cubic Al$_{2}$Co$_{6}$Y$_{3}$ [Im$\bar{3}$m, No. 229] by r2SCAN + SOC → m$_{orb}$(Y) for M ∥ a -0.005 μB, m$_{orb}$(Co) for M ∥ a 0.066 μB
LiNiF4 [C2/m] by HSE06 → theoretical VBM–CBM gap 3.37 eV
monoclinic C$_{3}$H$_{7}$ClN$_{6}$ [C2/m, No. 12] by r2SCAN+rVV10 → shortest H–N distance 1.01 Å, shortest C–N distance 1.32 Å, shortest H–Cl distance 2.18 Å
cubic La$_{6}$Mg$_{23}$Sb [Fm$\bar{3}$m, No. 225] by r2SCAN → mean Bader atomic volume of lanthanum 29.6 Å³, mean Bader atomic volume of magnesium 25.0 Å³, mean Bader atomic volume of antimony 42.4 Å³
MgAgZn2 [Pmmn] by r2SCAN → compression modulus 78 GPa
orthorhombic CTa$_{2}$ [Pnma, No. 62] by r2SCAN → absorptive part of the interband relative permittivity at 3 eV 16, absorptive part of the interband relative permittivity at 5 eV 11
cubic Fr$_{2}$I$_{6}$LiPu [Fm$\bar{3}$m, No. 225] by r2SCAN+U → V/N 45.2 A^3/atom
orthorhombic BaCd$_{2}$O$_{3}$ [Pmmn, No. 59] by r2SCAN → bandgap (r2SCAN, SOC not included) 0.94 eV
Ba3AsN [Pm-3m] by r2SCAN+rVV10 → formation energy per atom -0.98 eV atom⁻¹
rhombohedral Cu$_{6}$FePd$_{12}$ [R$\bar{3}$, No. 148] by r2SCAN → V/N 13.8 A^3/atom
monoclinic CuF$_{9}$K$_{3}$Pd$_{2}$ [C2/m, No. 12] by r2SCAN+U → fluorine 2p occupation number per atom 5.7, fluorine 2p band centre (filled states only, valence band top at zero) -4.18 eV
tetragonal LaPPd$_{2}$Sn [P4/nmm, No. 129] by r2SCAN → orbital-resolved DOS at E$_{F}$ for La 5d (eV⁻¹ per La atom) 0.40, orbital-resolved DOS at E$_{F}$ for La 4f (eV⁻¹ per La atom) 0.081, orbital-resolved DOS at E$_{F}$ for Pd 4d (eV⁻¹ per Pd atom) 0.26, orbital-resolved DOS at E$_{F}$ for Sn 5s (eV⁻¹ per Sn atom) 0.052, orbital-resolved DOS at E$_{F}$ for Sn 5p (eV⁻¹ per Sn atom) 0.26, orbital-resolved DOS at E$_{F}$ for P 3p (eV⁻¹ per P atom) 0.45
rhombohedral P$_{3}$Se$_{4}$SiY$_{8}$ [R$\bar{3}$m, No. 166] by r2SCAN → absorptive part of the interband relative permittivity at 3 eV 6.9, absorptive part of the interband relative permittivity at 5 eV 7.3
orthorhombic AsNiY$_{2}$ [Amm2, No. 38] by r2SCAN → absorptive part of the interband relative permittivity at 0.5 eV 17, absorptive part of the interband relative permittivity at 0.75 eV 17, absorptive part of the interband relative permittivity at 1 eV 18, absorptive part of the interband relative permittivity at 1.25 eV 13, absorptive part of the interband relative permittivity at 1.5 eV 21, absorptive part of the interband relative permittivity at 2 eV 15
rhombohedral Ba$_{4}$O$_{6}$Pd [R$\bar{3}$c, No. 167] by r2SCAN → average partial charge on barium by Bader partitioning 1.53 e, average partial charge on palladium by Bader partitioning 1.31 e, average partial charge on oxygen by Bader partitioning -1.23 e
orthorhombic B$_{4}$RhYb [Pbam, No. 55] by r2SCAN → G 163 GPa, tensile modulus 390 GPa, ν 0.20, calculated density 8.89 g/cm³, K 213 GPa, elastic anisotropy (universal index) 0.12
trigonal K$_{3}$NaO$_{6}$S$_{2}$ [P$\bar{3}$m1, No. 164] by r2SCAN → average partial charge on potassium by Bader partitioning 0.86 e, average partial charge on sodium by Bader partitioning 0.90 e, average partial charge on sulfur by Bader partitioning 2.56 e, average partial charge on oxygen by Bader partitioning -1.43 e
tetragonal Ge$_{3}$La$_{2}$Rh$_{4}$Zr [P$\bar{4}$m2, No. 115] by r2SCAN → wavelength of the reflectance dip 460 nm, reflectance R(λ$_{dip}$) 43 %
tetragonal Hf$_{4}$NbSn$_{3}$ [I4/mcm, No. 140] by r2SCAN → R at λ = 450 nm 46 %, R at λ = 550 nm 42 %, R at λ = 633 nm 44 %, R at λ = 650 nm 44 %
trigonal IrO$_{6}$PtRb [P312, No. 149] by r2SCAN shifted to the HSE06 gap → long-wavelength refractive index 3.08, clamped-ion dielectric permittivity ε(∞) 9.46, n(589 nm) 3.84, birefringence in the long-wavelength limit 1.270, Δn at 589 nm 2.134, direct absorption onset at α = 1 μm⁻¹ 1.36 eV
hexagonal AuSc$_{2}$ [P$\bar{6}$2m, No. 189] by r2SCAN → 400–700 nm absorption cross section per volume of a sphere in water in the small-particle limit 18 μm²/μm³, 700–1350 nm absorption cross section per volume of a sphere in water in the small-particle limit 5.6 μm²/μm³
orthorhombic Ca$_{3}$In$_{2}$Sb$_{4}$ [Pnnm, No. 58] by r2SCAN+rVV10 → formation energy per atom -0.83 eV atom⁻¹
rhombohedral Br$_{3}$Yb [R$\bar{3}$, No. 148] by r2SCAN+rVV10 → shortest Yb–Br distance 2.76 Å
orthorhombic Ca$_{4}$Ge$_{3}$In [Pmm2, No. 25] by r2SCAN → G 34.6 GPa, tensile modulus 83.4 GPa, ν 0.20, calculated density 3.90 g/cm³, K 46.9 GPa, elastic anisotropy (universal index) 0.12